intermetallic YAuIn (space group P-62m, #189) / r2SCAN / imaginary part of the dielectric constant due to interband transitions at 0.5 eV 9.9 / imaginary part of the dielectric constant due to interband transitions at 0.75 eV 9.8 / imaginary part of the dielectric constant due to interband transitions at 1 eV 31 / imaginary part of the dielectric constant due to interband transitions at 1.25 eV 46 / imaginary part of the dielectric constant due to interband transitions at 1.5 eV 35 / imaginary part of the dielectric constant due to interband transitions at 2 eV 23